DFT results

- mono-F-terminated Si(100)-(2×1) (one F bonded to each dimer atom), etch step (*Ge)2(*GeF)SiF + HF(g) → (*Ge)2SiF2 + *GeHF (HF breaking the Si-Ge dimer bond; Ge in place of three of the site's Si neighbours), 1.18 nm² cell: ωB97M-V//r2SCAN+rVV10 (remark: not checked against measurements) adsorption energy before reaction (negative if bound) -0.45 eV, reaction energy (from the separated reactants to the product) -1.74 eV
- silanol-terminated SiO2(101) in the α-cristobalite structure, α_OH = 4.9 OH/nm² (single silanols only), reaction O-H* + HfI4 → O-HfI3* + HI (first ligand exchange), 1.63 nm² cell: ωB97M-V//r2SCAN+rVV10 (remark: not checked against measurements) adsorption energy before reaction (negative if bound) -1.17 eV, reaction energy (from the separated reactants to the separated products) -0.47 eV, reaction energy (from the separated reactants to the separated products, at the best site found) -0.93 eV, reaction energy (from the separated reactants to the adsorbed products, before desorption) -0.90 eV, desorption energy of the gaseous product 0.43 eV